{"compound": "rhombohedral KNbO3", "method": "GW (G0W0 from LDA)", "calculated minimum direct band gap [eV]": 4.991}
{"compound": "Al3P2As", "space_group": "P3m1", "method": "GW (G0W0 from LDA)", "calculated minimum direct band gap [eV]": 2.887}